First-principles data

formula  case  functional  remark  quadrupole coupling C_Q of ¹⁷O [MHz]
a-InGaZnO$_4$ (low density, 5.24 g/cc)  O atom (bonded to 1 In, 1 Ga and 2 Zn at 1.90 to 2.13 Å), defect-free quenched configuration #4  HSE06 on r2SCAN geometries  such values missed their lab check; a learned potential made the glass  1.89